DFT results

At the r2SCAN+rVV10 level, (NH$_{4}$)$_{2}$CdNi(SCN)$_{6}$ (P2$_{1}$/c, monoclinic) shows a computed minimum direct band gap of 3.13 eV.
At the HSE level, CuMgP2O7 (P-1) shows a computed minimum direct band gap of 4.41 eV.
According to r2SCAN+rVV10, triclinic C₁₄H₁₃CoNO₇ (P1̄, No. 2) has a computed minimum direct band gap of 1.27 eV.
According to HSE, HgK$_{2}$SiS$_{4}$ (C2, monoclinic) has a computed minimum direct band gap of 3.68 eV, a bandgap calculated with spin–orbit coupling (SOC) of 3.22 eV and a computed direct gap E$_{g}$,dir with spin-orbit coupling included of 3.67 eV.
At the HSE level, ThAg$_{2}$K$_{2}$S$_{4}$ (C2/m, monoclinic) shows a computed minimum direct band gap of 2.34 eV, a bandgap calculated with spin–orbit coupling (SOC) of 2.33 eV and a computed direct gap E$_{g}$,dir with spin-orbit coupling included of 2.33 eV.
At the HSE level, Au$_{2}$AgTlF$_{8}$ (I$\bar{4}$, tetragonal) shows a computed minimum direct band gap of 3.04 eV, a bandgap calculated with spin–orbit coupling (SOC) of 3.03 eV and a computed direct gap E$_{g}$,dir with spin-orbit coupling included of 3.10 eV.
At the HSE level, ZnEuAsF (P4/nmm, tetragonal) shows a computed minimum direct band gap of 1.34 eV.
At the HSE level, C$_{44}$H$_{24}$N$_{4}$ (P$\bar{1}$, triclinic) shows a computed minimum direct band gap of 0.86 eV and a bandgap calculated with spin–orbit coupling (SOC) of 0.73 eV.